[r²SCAN] amorphous ternary oxide containing indium and zinc in a mole ratio of 1 to 3, Zn atom (bonded to 4 O; 3.32 Å from the defect) at interstitial H (charge +1; as a hydroxyl; nearest metals Zn at 2.4 Å, Zn at 2.5 Å, Zn at 2.7 Å, In at 2.8 Å and Zn at 3.0 Å) (remark: not checked against measurements; a learned potential made the glass; without the cell's charged background, about 0.2 eV higher per unit of positive charge; with the core hole its sign may differ): initial-state Zn 1s binding-energy shift (relative to its element's mean in the defect-free film) = -0.59 eV, initial-state Zn 1s binding-energy shift (relative to the same atom without the defect) = 0.07 eV
[r²SCAN] Sn (elemental tin) (I41/amd, No. 141), β-Sn-type lattice, uniaxial tension in the [100] direction, transverse and shear stresses relaxed: distance between the Sn-Sn neighbours that the load stretches most (at 0% tensile strain) = 3.050 Å, distance between the Sn-Sn neighbours that the load stretches most (at 1% tensile strain) = 3.057 Å, distance between the Sn-Sn neighbours that the load stretches most (at 2.5% tensile strain) = 3.070 Å, distance between the Sn-Sn neighbours that the load stretches most (at 3.8% tensile strain) = 3.088 Å, distance between the Sn-Sn neighbours that the load stretches most (at 4.4% tensile strain) = 3.101 Å, distance between the Sn-Sn neighbours that the load stretches most (at 4.7% tensile strain) = 3.120 Å
[transition-state theory on RPBE//r²SCAN+rVV10] Ge(110) with H termination away from the reaction site, reaction I* + H* → HI(g) (recombinative desorption) at two bonded surface atoms (Ge-I and Ge-H), 1.36 nm² supercell (remark: r2SCAN+rVV10 missed its lab check on barriers): log10 of the rate constant of crossing the barrier in s⁻¹ (300 °C) = -0.9, log10 of the rate constant of crossing the barrier in s⁻¹ (400 °C) = 1.2, log10 of the rate constant of crossing the barrier in s⁻¹ (500 °C) = 2.8
[r²SCAN molecular dynamics] bare monoclinic HfO2(-111), one impact of a neutral 50 eV Ar atom, incident at 55° from the normal, on a line that passes 1.49 Å from O 0.6 Å below the top and 0.70 Å from Hf 0.9 Å below the top, slab at 0 K, depths below the host's highest atom, negative above it (remark: one trajectory, not a mean): depth of the projectile (at 0.8 fs) = -3.55 Å, depth of the projectile (at 5 fs) = -3.17 Å, depth of the projectile (at 9.2 fs) = -2.80 Å, depth of the projectile (at 13.4 fs) = -2.43 Å, depth of the projectile (at 17.6 fs) = -2.05 Å, depth of the projectile (at 21.7 fs) = -1.68 Å
[optB88-vdW//rev-vdW-DF2] reaction MoO2(acac)2* → MoO2(CH3C(O)CC(CH3)O)(acac)* + H* on Mo(110) precovered with 24.0 B per nm², 1.75 nm² cell, acac: acetylacetonate (remark: the same calculation in rev-vdW-DF2 missed its lab check on clean surfaces' barriers; a ligand has nearly left the adsorbed molecule; the barrier may be too high, as the path starts above the reactants' lowest state; the search may have missed a lower arrangement of the layer): activation barrier from the adsorbed reactant = 1.90 eV
[PBEsol on HSE06 geometries] m-zirconium(IV) oxide, point defect Sr(Zr), charge -1, spin 1/2, about C1 symmetry, nucleus: Zr with 7 O at 2.03 to 2.44 Å, 2.04 Å from the atom with the most spin (remark: this charge is never the stable one; the isotropic part is numerically unsure by about 3 MHz; the isotropic part lacks core polarization): isotropic ⁹¹Zr hyperfine coupling a = 9.76 MHz
[optB88-vdW//rev-vdW-DF2] Ru(dmbd)(CO)3* → Ru(CH3C(CH)C(CH2)CH3)(CO)3* + H* on Ru(10-15) with 5.9 CO nm⁻² preadsorbed, 1.69 nm² cell, dmbd: 2,3-dimethylbutadiene (remark: the same calculation in rev-vdW-DF2 missed its lab check on clean surfaces' barriers): activation barrier from the adsorbed reactant = 0.74 eV
[PBEsol on r²SCAN geometries] Ta2N (tantalum heminitride) (P-31m, No. 162), point defect Pt(N), energetically preferred site among the inequivalent ones (remark: not checked against measurements): solution energy (against bulk Pt and N2) = 7.74 eV
[HSE06 on r²SCAN geometries] amorphous ternary oxide containing gallium and zinc in a mole ratio of 1 to 1, O atom (bonded to 2 Ga and 1 Zn; 2.53 Å from the defect) at an O vacancy holding two H (charge 0; as two H on metals; the missing O was bonded to 2 Ga and 1 Zn; nearest metals Ga at 1.8 Å, Ga at 1.9 Å, Zn at 2.4 Å, Zn at 2.6 Å and Ga at 3.4 Å) (remark: such values missed their lab check; a learned potential made the glass; includes a lasting rearrangement of the glass): quadrupole coupling C_Q of ¹⁷O = 4.61 MHz
[r²SCAN] amorphous In-Ga-Zn oxide (In:Ga:Zn = 1:1:4), O atom (bonded to 1 In, 1 Ga and 2 Zn; 2.32 Å from the defect) at an O vacancy holding one H (charge -1; as H on metal; the missing O was bonded to 2 Ga and 2 Zn; nearest metals Zn at 1.3 Å, Ga at 1.9 Å, Ga at 2.4 Å, Zn at 2.5 Å and Zn at 2.9 Å) (remark: not checked against measurements; a learned potential made the glass; metals trap two of the electrons, and in HSE06 such forms are almost never as stable as charge +1; without the cell's charged background, about 0.2 eV higher per unit of positive charge; with the core hole its sign may differ): initial-state O 1s binding-energy shift (relative to its element's mean in the defect-free film) = 0.02 eV, initial-state O 1s binding-energy shift (relative to the same atom without the defect) = 0.09 eV
[r²SCAN] wurtzite aluminium nitride, S(N)-Ti(Al) complex, most stable geometry for each charge state (remark: not checked against measurements): lowest principal value of the elastic dipole (positive if it expands the crystal) (charge +1, Fermi level at the valence band top) = 19.4 eV, middle principal value of the elastic dipole (positive if it expands the crystal) (charge +1, Fermi level at the valence band top) = 21.4 eV, highest principal value of the elastic dipole (positive if it expands the crystal) (charge +1, Fermi level at the valence band top) = 21.8 eV
[RPBE//rev-vdW-DF2] the reaction cyclo[CH2CH2CH2CH2CH2CH2CH2CH2]* → cyclo[CH2CH2CH2CH2CH2CH2CH2CH]* + H* on Al/Cu-terminated η2-CuAl(001) (axes b < c < a) (remark: not checked against measurements): reaction energy (each species adsorbed separately) = 0.21 eV
[HSE06] cubic yttrium sesquioxide, Hf(Y)-Zr(Y) complex, charge +1, spin 1/2, on the Y site with 6 O at a mean 2.28 Å and the Y site with 6 O at a mean 2.28 Å, about C1 symmetry, nucleus: Hf with 6 O at 2.09 to 2.13 Å, part of the defect, 4.04 Å from the atom with the most spin: net spin on the atom (in its Voronoi cell) = 0.008 electrons, net d spin on the atom (in its PAW sphere) = 0.006 electrons
[r²SCAN] amorphous In-Ga-Zn oxide (In:Ga:Zn = 1:1:2), In atom (with a share of the trapped electrons; neighbours O at 2.13, 2.18, 2.31, 2.39 and 2.46 Å; nearest metal Zn at 2.77 Å; 3.63 Å from the defect) at interstitial H (charge -1; as a hydroxyl; nearest metals Zn at 2.4 Å, Zn at 2.4 Å, Zn at 2.5 Å, Zn at 2.8 Å and In at 2.9 Å) (remark: such values missed their lab check, which had only other elements; a learned potential made the glass; it may ionize in a larger cell; metals trap two of the electrons, and in HSE06 such forms are almost never as stable as charge +1; includes a lasting rearrangement of the glass): quadrupole coupling C_Q of ¹¹⁵In = -272 MHz, field-gradient asymmetry η = 0.50
[rev-vdW-DF2] reaction Ni(acac)2* → Ni(acac)* + acac* on Ni/Si-terminated NiSi(111) precovered with 5.2 Cl per nm², 1.54 nm² cell, acac: acetylacetonate (remark: this method missed its lab check on clean surfaces' barriers; the layer rearranges into a higher form than its reference, and a lower one may exist; the search may have missed a lower arrangement of the layer; a lower path may have been missed; the saddle is mainly another motion than the bond's breaking; DFT didn't follow the whole path): activation barrier from the adsorbed reactant = 0.41 eV
[DD-RSH-CAM] magnesium aluminium oxide spinel (Fd-3m, No. 227), point defect Nb(Mg): distance from the Nb atom to its nearest neighbour, O (charge +3) = 1.82 Å, displacement of the Nb atom from the lattice site (charge +3) = 0.00 Å, distance from the Nb atom to its nearest neighbour, O (charge +2) = 1.91 Å, displacement of the Nb atom from the lattice site (charge +2) = 0.00 Å, distance from the Nb atom to its nearest neighbour, O (charge +1) = 2.01 Å, displacement of the Nb atom from the lattice site (charge +1) = 0.00 Å